At the HSE06 hybrid DFT level, Sr2ScNbO6 (No. 87) shows a lattice parameter along the a axis of 5.664 Å, a cell length c of 8.141 Å, a density of 5.202 g/cm3 and a mean nearest-neighbour distance of 2.115 Å.
At the r2SCAN meta-GGA level, Pb2Sn2SeS3 (Cmmm) (-0.5% uniaxial strain along [001]) shows a lattice parameter along the a axis of 8.431 Å, a lattice parameter b of 11.91 Å, a cell length c of 4.181 Å, a density of 6.539 g/cm3, a mean nearest-neighbour distance of 2.952 Å and a shortest Se–neighbor distance in the first coordination shell of 3.005 Å.
According to r2SCAN+rVV10, VMo2TaSe8 (No. 156) (+0.75% strain applied along the [11-20] axis) has a lattice parameter along the a axis of 3.358 Å, a cell length c of 25.97 Å, a density of 6.878 g/cm3, a mean nearest-neighbour distance of 2.538 Å, a shortest Mo–neighbor distance in the first coordination shell of 2.538 Å and a largest Mo–ligand distance in the first coordination shell of 2.546 Å.
According to r2SCAN+rVV10, Pb3CdSe4 (No. 38) (under an applied pressure of 1 GPa) has a lattice parameter along the a axis of 8.661 Å, a lattice parameter b of 4.128 Å, a cell length c of 11.98 Å, a density of 8.141 g/cm3, a mean nearest-neighbour distance of 2.800 Å and a shortest Se–neighbor distance in the first coordination shell of 2.668 Å.